Computed values

NiPdPtFe (Pmmm)
functional: PET-OMat-S (machine-learned potential)
bulk elastic modulus: 141 GPa

TaNb3O8 (C2/m)
functional: MACE-MPA-0 (machine-learned potential)
bulk elastic modulus: 229 GPa

SnIn2NiO6 (P-6m2), +2.4% biaxial strain in the (0001) plane
functional: DFT-PBEsol
DOS within ~0.2 eV of EF: 0.148 states/eV per atom
energy relative to the unstrained structure: 10.74 meV/atom
mean biaxial stress (tension positive): 5.770 GPa

Ga2SeS (P-3m1)
functional: PBE0@PBE
calculated energy band gap: 2.7 eV